ZrSi2 (space group Cmcm), C-vacancy pair (C(i)–Va(Zr)) by RPBE + defect scattering theory (remark: not checked against measurements) => Tr(Δρ0)/(3c) (c → 0) 78.9 μΩ cm per at.%
LiAl3 (space group Pm-3m), one excess Al atom, having taken the site of one Li, which it pushed off by PBEsol + defect scattering theory (remark: not checked against measurements; less reliable, as a host atom has left its site) => dilute-limit defect resistivity per at.% 4.13 μΩ cm per at.%
TiSi2 (space group Fddd), one excess P atom, having taken the site of one Si, which it pushed off, with a the shortest axis and c the longest by PBEsol + defect scattering theory (remark: not checked against measurements; a host atom left its site as it relaxed; probably only metastable against splitting into two defects) => Tr(Δρ0)/(3c) (c → 0) 10.6 μΩ cm per at.%
CaAl2 (space group Fd-3m), defect formed when C substituted on the Ca site rearranges by r²SCAN + defect scattering theory (remark: not checked against measurements; a host atom left its site as it relaxed) => dilute-limit defect resistivity per at.% 32.0 μΩ cm per at.%
PdSi (space group Pnma), C-vacancy pair (C(i)–Va(Si)) by PBEsol + defect scattering theory (remark: not checked against measurements; another form may be the real one; only metastable, as the same atoms are lower as a pair) => Tr(Δρ0)/(3c) (c → 0) 34.5 μΩ cm per at.%
Al6Re (space group Cmcm), off-center Cl on Re's site by r²SCAN + defect scattering theory (remark: not checked against measurements; only the initial slope, as a whole at.% may add far less; may depend on the cell's size) => Tr(Δρ0)/(3c) (c → 0) 159 μΩ cm per at.%, Δρ0,a/c in the dilute limit 257 μΩ cm per at.%, dρ_0,b/dc (c → 0) 111 μΩ cm per at.%, residual resistivity increase per at.% of defects along [001], dilute limit 109 μΩ cm per at.%
LiAl (space group Fd-3m), rearranged defect that began as Cl on Al's site by LAK + defect scattering theory (remark: not checked against measurements; a host atom left its site as it relaxed) => dilute-limit defect resistivity per at.% 214 μΩ cm per at.%
NiSi (space group Pnma), one excess P atom, having taken the site of one Si, which it pushed off by LAK + defect scattering theory (remark: not checked against measurements; less reliable, as a host atom has left its site; another form has nearly the same energy) => Tr(Δρ0)/(3c) (c → 0) 33.4 μΩ cm per at.%
Ni2Si (space group Pnma), P on Si's site near Si on Ni's site, replacing one 4c Ni atom whose nearest neighbor is Si at 2.29 Å by PBEsol + defect scattering theory (remark: not checked against measurements; another form has nearly the same energy) => Tr(Δρ0)/(3c) (c → 0) 25.5 μΩ cm per at.%
Pt2Si (space group I4/mmm), defect formed when N substituted on the Pt site rearranges by PBEsol + defect scattering theory (remark: not checked against measurements; a host atom left its site as it relaxed) => Tr(Δρ0)/(3c) (c → 0) 19.7 μΩ cm per at.%
AlHf (space group Cmcm), C-vacancy pair (C(i)–Va(Hf)) by r²SCAN + defect scattering theory (remark: not checked against measurements; only metastable, as the same atoms are lower as a pair) => Tr(Δρ0)/(3c) (c → 0) 48.2 μΩ cm per at.%, Δρ0,a/c in the dilute limit 20.8 μΩ cm per at.%, dρ_0,b/dc (c → 0) 71.8 μΩ cm per at.%, residual resistivity increase per at.% of defects along [001], dilute limit 52.1 μΩ cm per at.%
Al2Pt (space group Fm-3m), interstitial O (O(i)), having pushed one Pt off its site by r²SCAN + defect scattering theory (remark: not checked against measurements; less reliable, as a host atom has left its site; another form has nearly the same energy) => dilute-limit defect resistivity per at.% 17.3 μΩ cm per at.%
Al3Ru2 (space group I4/mmm), C-vacancy pair (C(i)–Va(Ru)) by LAK + defect scattering theory (remark: not checked against measurements; only metastable, as the same atoms are lower as a pair) => Tr(Δρ0)/(3c) (c → 0) 73.3 μΩ cm per at.%
VSi2 (space group P6222), C-vacancy pair (C(i)–Va(V)), in a hole beside the vacant site by RPBE + defect scattering theory (remark: not checked against measurements; only the initial slope, as a whole at.% may add far less) => Tr(Δρ0)/(3c) (c → 0) 84.3 μΩ cm per at.%
TiAl2 (space group Cmmm), O-vacancy pair (O(i)–Va(Al)), vacancy on the 2d Al site, with the a axis shorter than b by PBEsol + defect scattering theory (remark: not checked against measurements) => Tr(Δρ0)/(3c) (c → 0) 37.4 μΩ cm per at.%
LuSi (space group Cmcm), off-center substitutional Cl at the Lu site by PBEsol + defect scattering theory (remark: not checked against measurements; another form may be the real one) => Tr(Δρ0)/(3c) (c → 0) 68.7 μΩ cm per at.%